Calculated properties

r²SCAN run on TcFe3O8 [C2, No. 5] finished: calculated energy band gap = 0.3 eV
r²SCAN run on Sr2ZnO6S [P2_1, No. 4] finished: calculated energy band gap = 3.6 eV
HSE06+D3 run on Ti8OsCu2Te [P3m1] finished: calculated energy band gap = 0.0 eV
r²SCAN run on KAg(NO3)F [Imm2] finished: calculated energy band gap = 2.1 eV
r²SCAN run on Sn4Mn7Ti5 [P-43m, No. 215] finished: calculated energy band gap = 0.0 eV
r²SCAN+U run on TaCoSr3O7 [I4mm, No. 107] finished: calculated energy band gap = 1.0 eV
r²SCAN+rVV10 run on Ir2OS3 [Cm, No. 8] finished: calculated energy band gap = 0.4 eV
HSE run on MoHfCuS4 [Imma, No. 74] finished: calculated energy band gap = 1.1 eV